bare TiN(100), reaction [C2H5S]* + Ru(EtCp)2 → EtCp* + [C2H5S]Ru(EtCp) (Ru(EtCp)2 = bis(ethylcyclopentadienyl)ruthenium) at a full inhibitor layer of diethyl sulfide (bound by Et2S → C2H5S* + C2H5*; 2.2 per nm²), less one molecule per cell,, 1.78 nm² cell
functional: rev-vdW-DF2//r2SCAN+rVV10
remark: not checked against measurements
ΔE, separated reactants → separated products: 2.41 eV

hydroxylated monoclinic HfO2(-111), with 2.3 terminal OH and 2.3 bridging OH per nm², MoO2Cl2 adsorbed on a full inhibitor layer of butanethiol (bound by BuSH + OH* → C4H9S* + H2O; 3.8 per nm²), less one molecule per cell,, 1.31 nm² cell
functional: transition-state theory on HSE06-D3(BJ)//r2SCAN+rVV10
remark: not checked against measurements; with estimated vibrations
Arrhenius activation energy Ea,des for desorption of the intact molecule, T = 400 °C: 2.03 eV
base-10 logarithm of the rate constant for desorption of the intact molecule in s⁻¹ at 250 °C: -2.5
base-10 logarithm of the rate constant for desorption of the intact molecule in s⁻¹ at 400 °C: 1.9
base-10 logarithm of the rate constant for desorption of the intact molecule in s⁻¹ at 550 °C: 4.6

a-SiO2 slab with 4.1 surface OH per nm², dicarbonyl(cyclopentadienyl)(ethyl)ruthenium adsorbed on a full inhibitor layer of bis(dimethylamino)dimethylsilane (bound by SiMe2(NMe2)2 + H* → SiC4H12N* + C2H7N; 2.1 per nm²), less one molecule per cell,, 1.45 nm² cell
functional: optB88-vdW//r2SCAN+rVV10
remark: not checked against measurements; one patch of a glass that a learned potential made; the reference layer relaxed to a lower form; the slab has a lower form
molecular E_ads, negative for exothermic adsorption: -1.02 eV

bare W(110), reaction Mo(cht)(CO)3 → C10H7MoO3* + H* (by C-H scission; Mo(cht)(CO)3 = tricarbonyl(cycloheptatriene)molybdenum) at a full inhibitor layer of butanal (bound by butanal → C4H7O* + ½ H2; 4.0 per nm²), less one molecule per cell,, 1.48 nm² cell
functional: r2SCAN+rVV10
remark: the inhibitors move aside, over an unknown barrier
d(C–H) of the reacting pair at the TS: 1.45 angstrom
d(H–W) of the reacting pair at the TS: 1.85 angstrom
d(C–W) of the reacting pair at the TS: 2.34 angstrom

bare Ru(0001), H2O adsorbed on a full inhibitor layer of chlorotrimethylsilane (bound by SiMe3Cl → SiC3H8Cl* + ½ H2; 2.5 per nm²), 1.57 nm² cell
functional: optB88-vdW//r2SCAN+rVV10
remark: r2SCAN+rVV10 missed its lab check on layers' densities and losses; includes a rearrangement of the surface; some of the layer's molecules broke further as it was packed
molecular E_ads, negative for exothermic adsorption: -0.50 eV